crystal, space group, theory, result
monoclinic GeBrF, P21/m, r²SCAN+rVV10, EFG tensor eigenvalue Vzz for Ge -12.8 ×10²¹ V/m²; asymmetry parameter of the electric field gradient at Ge 0.35; absolute value of the nuclear quadrupole coupling constant of germanium 60.5 MHz; max. NQR freq. (Ge) 9.99 MHz; EFG tensor eigenvalue Vzz for Br 29.4 ×10²¹ V/m²; asymmetry parameter of the electric field gradient at Br 0.19
Y3IrGa3Ge2, P-62m, DFT-r2SCAN, EFG tensor eigenvalue Vzz for Y 2.51 ×10²¹ V/m²; asymmetry parameter of the electric field gradient at Y 0.22; EFG tensor eigenvalue Vzz for Ga -10.4 ×10²¹ V/m²; asymmetry parameter of the electric field gradient at Ga 0.30; absolute value of the nuclear quadrupole coupling constant of gallium 42.9 MHz; max. NQR freq. (Ga) 21.8 MHz
trigonal IrLaCaO6, P-31c, DFT-r2SCAN, EFG tensor eigenvalue Vzz for Ca 1.94 ×10²¹ V/m²; asymmetry parameter of the electric field gradient at Ca 0.00; absolute value of the nuclear quadrupole coupling constant of calcium 1.91 MHz; max. NQR freq. (Ca) 0.410 MHz; EFG tensor eigenvalue Vzz for La 0.41 ×10²¹ V/m²; asymmetry parameter of the electric field gradient at La 0.00
cubic Laves phase Cu2Mg, -, DFT-r2SCAN, EFG tensor eigenvalue Vzz for Mg 0.00 ×10²¹ V/m²; EFG tensor eigenvalue Vzz for Cu -6.16 ×10²¹ V/m²; asymmetry parameter of the electric field gradient at Cu 0.00; absolute value of the nuclear quadrupole coupling constant of copper 32.8 MHz; max. NQR freq. (Cu) 16.4 MHz
tetragonal PdNi2Mg3, P4/mmm, DFT-r2SCAN, EFG tensor eigenvalue Vzz for Ni -0.32 ×10²¹ V/m²; asymmetry parameter of the electric field gradient at Ni 0.00; absolute value of the nuclear quadrupole coupling constant of nickel 1.26 MHz; max. NQR freq. (Ni) 0.629 MHz; EFG tensor eigenvalue Vzz for Pd 0.54 ×10²¹ V/m²; asymmetry parameter of the electric field gradient at Pd 0.00
RbCaScBr6, P-31c, r²SCAN+rVV10, EFG tensor eigenvalue Vzz for Br 10.7 ×10²¹ V/m²; asymmetry parameter of the electric field gradient at Br 0.69; absolute value of the nuclear quadrupole coupling constant of bromine 79.7 MHz; max. NQR freq. (Br) 42.9 MHz
monoclinic AgGe13Si17P, Pm, DFT-r2SCAN, EFG tensor eigenvalue Vzz for Ag 21.6 ×10²¹ V/m²; asymmetry parameter of the electric field gradient at Ag 0.21; EFG tensor eigenvalue Vzz for P 4.72 ×10²¹ V/m²; asymmetry parameter of the electric field gradient at P 0.31
monoclinic V4CaO8, C2/m, r²SCAN+U, EFG tensor eigenvalue Vzz for Ca -3.55 ×10²¹ V/m²; asymmetry parameter of the electric field gradient at Ca 0.19; absolute value of the nuclear quadrupole coupling constant of calcium 3.50 MHz; max. NQR freq. (Ca) 0.748 MHz
NdNiB5O10, P21/c, r²SCAN+U, EFG tensor eigenvalue Vzz for Ni -3.58 ×10²¹ V/m²; asymmetry parameter of the electric field gradient at Ni 0.90; absolute value of the nuclear quadrupole coupling constant of nickel 14.0 MHz; max. NQR freq. (Ni) 7.91 MHz
hexagonal GaIn2Sr3Ba3, P-62m, DFT-r2SCAN, EFG tensor eigenvalue Vzz for Ba -1.96 ×10²¹ V/m²; asymmetry parameter of the electric field gradient at Ba 0.39; absolute value of the nuclear quadrupole coupling constant of barium 11.2 MHz; max. NQR freq. (Ba) 5.74 MHz; EFG tensor eigenvalue Vzz for Sr 5.22 ×10²¹ V/m²; asymmetry parameter of the electric field gradient at Sr 0.02
triclinic C15H15NO4, P-1, r²SCAN+rVV10, EFG tensor eigenvalue Vzz for N -8.49 ×10²¹ V/m²; asymmetry parameter of the electric field gradient at N 0.19; absolute value of the nuclear quadrupole coupling constant of nitrogen 4.20 MHz; max. NQR freq. (N) 3.35 MHz
tetragonal IrCo2Hf3, P4/mmm, DFT-r2SCAN, EFG tensor eigenvalue Vzz for Co 0.93 ×10²¹ V/m²; asymmetry parameter of the electric field gradient at Co 0.00; absolute value of the nuclear quadrupole coupling constant of cobalt 9.46 MHz; max. NQR freq. (Co) 2.03 MHz
C8H23Cl2N3V, Cc, r²SCAN+rVV10, EFG tensor eigenvalue Vzz for V 5.52 ×10²¹ V/m²; asymmetry parameter of the electric field gradient at V 0.84; absolute value of the nuclear quadrupole coupling constant of vanadium 6.94 MHz; max. NQR freq. (V) 1.37 MHz
tetragonal V2Mg2BaO8, I41/acd, DFT-r2SCAN, EFG tensor eigenvalue Vzz for Ba -1.07 ×10²¹ V/m²; asymmetry parameter of the electric field gradient at Ba 0.00; absolute value of the nuclear quadrupole coupling constant of barium 6.12 MHz; max. NQR freq. (Ba) 3.06 MHz; EFG tensor eigenvalue Vzz for Mg -0.72 ×10²¹ V/m²; asymmetry parameter of the electric field gradient at Mg 0.63
monoclinic PbNa3F7, Cm, DFT-r2SCAN, EFG tensor eigenvalue Vzz for Pb 6.72 ×10²¹ V/m²; asymmetry parameter of the electric field gradient at Pb 0.45
CsDyCdTe3, Cmcm, r²SCAN+rVV10, EFG tensor eigenvalue Vzz for Cs 3.21 ×10²¹ V/m²; asymmetry parameter of the electric field gradient at Cs 0.23; absolute value of the nuclear quadrupole coupling constant of cesium 0.266 MHz; max. NQR freq. (Cs) 0.057 MHz; EFG tensor eigenvalue Vzz for Cd -5.04 ×10²¹ V/m²; asymmetry parameter of the electric field gradient at Cd 0.42